First-principles data

Q: What does DFT (PBEsol) give for the (11-20) surface of Pb2O3 [R-3] (11.5 Å film)?
A: The ⟨d_NN⟩ is 2.185 Å, the z_max − z_min of the slab's atomic positions is 10.41 Å and the minimum atomic pair distance r_min is 2.117 Å.

Task: estimate the r2SCAN meta-GGA result for the HfTi₃As₂P₂ (11-20) surface [P3m1] (d_slab = 3.6 Å).
Answer: ⟨d_NN⟩ 2.436 Å, z_max − z_min of the slab's atomic positions 2.658 Å and minimum atomic pair distance r_min 2.387 Å

Task: estimate the r2SCAN meta-GGA result for the Y₂MnGa₃ (10-10) surface [P6₃/mmc] (d_slab = 9.5 Å).
Answer: ⟨d_NN⟩ 2.808 Å, z_max − z_min of the slab's atomic positions 8.243 Å and minimum atomic pair distance r_min 2.643 Å

Q: What does DFT (PBEsol) give for a (100) film of Ta₆Ru₅Rh (t_film ≈ 12 Å, surface ∥ parent {110}_tet, Fe replacing the outermost Ru)?
A: The ⟨d_NN⟩ is 2.557 Å, the geometric thickness (center to center of the outermost atoms) is 10.36 Å and the distance from a substituted site to the nearest host atom in the film is 2.407 Å.

Task: estimate the r2SCAN meta-GGA result for the Ca₆AuSb₂ (10-10) surface [P-62m] (d_slab = 21.3 Å).
Answer: ⟨d_NN⟩ 3.156 Å, z_max − z_min of the slab's atomic positions 19.71 Å and minimum atomic pair distance r_min 3.045 Å

Q: What does DFT (PBEsol) give for a (110) film of AuBi (ca. 10 Å thick, outermost gold exchanged for silver)?
A: The ⟨d_NN⟩ is 2.851 Å, the geometric thickness (center to center of the outermost atoms) is 8.234 Å and the distance from a substituted site to the nearest host atom in the film is 2.921 Å.

Task: estimate the r2SCAN+D3(BJ) result for a sheet of TaSnSe4 [C2/m] (2 layers).
Answer: ⟨d_NN⟩ 2.602 Å, geometric thickness (center to center of the outermost atoms) 9.178 Å and average spacing between neighboring layers 6.072 Å

Q: What does DFT (PBEsol) give for a (100) film of MgNi₂Si₂ (thickness: approx. 11 Å, indexing: ordered cell, substitution: Cd for outermost Mg)?
A: The ⟨d_NN⟩ is 2.369 Å, the geometric thickness (center to center of the outermost atoms) is 9.918 Å and the distance from a substituted site to the nearest host atom in the film is 2.953 Å.

Task: estimate the HSE06+D3 result for a sheet of InGa₅Te₃Se₃ [Cm] (1L).
Answer: ⟨d_NN⟩ 2.520 Å, geometric thickness (center to center of the outermost atoms) 5.524 Å, lattice parameter a 3.961 Å and cell length b 23.39 Å

Q: What does HSE06 hybrid DFT give for a (101) slab of RbCaCl₃ (rubidium calcium chloride) [P4/mbm] (d_slab = 8.7 Å)?
A: The ⟨d_NN⟩ is 2.736 Å, the z_max − z_min of the slab's atomic positions is 8.324 Å and the minimum atomic pair distance r_min is 2.546 Å.

Task: estimate the r2SCAN meta-GGA result for the Pd₂Ag₇ (0001) surface [P-31m] (d_slab = 6.9 Å).
Answer: ⟨d_NN⟩ 2.834 Å, z_max − z_min of the slab's atomic positions 4.606 Å and minimum atomic pair distance r_min 2.833 Å

Task: estimate the DFT (PBEsol) result for a (110) film of NbCu2 (about 10 Å thick ({100} on the underlying cubic axes), with Co for the outermost Cu).
Answer: ⟨d_NN⟩ 2.488 Å, geometric thickness (center to center of the outermost atoms) 7.768 Å and distance from a substituted site to the nearest host atom in the film 2.409 Å

Task: estimate the DFT (PBEsol) result for a (100) film of BaRuZnP (thickness: approx. 8 Å, indexing: ordered cell, substitution: Os for outermost Ru).
Answer: ⟨d_NN⟩ 2.561 Å, geometric thickness (center to center of the outermost atoms) 6.486 Å and distance from a substituted site to the nearest host atom in the film 2.259 Å

Q: What does r2SCAN meta-GGA give for the (10-10) surface of HfCu2Al [P63/mmc] (7.2 Å film)?
A: The ⟨d_NN⟩ is 2.494 Å, the z_max − z_min of the slab's atomic positions is 5.832 Å and the minimum atomic pair distance r_min is 2.406 Å.

Task: estimate the r2SCAN meta-GGA result for the Sc₃GeTe₂ (010) surface [C2/c] (d_slab = 18.1 Å).
Answer: ⟨d_NN⟩ 2.773 Å, z_max − z_min of the slab's atomic positions 16.83 Å and minimum atomic pair distance r_min 2.646 Å

Task: estimate the r2SCAN+rVV10 result for a sheet of WReS₄ [Pmmn] (2-layer-thick film).
Answer: ⟨d_NN⟩ 2.384 Å, geometric thickness (center to center of the outermost atoms) 9.434 Å and average spacing between neighboring layers 6.201 Å